Simulation summary

PET-OMat-S (machine-learned potential) run on FeNiPd2 (P4/mmm, tetragonal) (remark: doubtful: the cell and its end members may not have kept one structure) finished: energy relative to the composition-weighted average of Ni3Fe and Pd3Fe in their Pm-3m forms = 26.97 meV/atom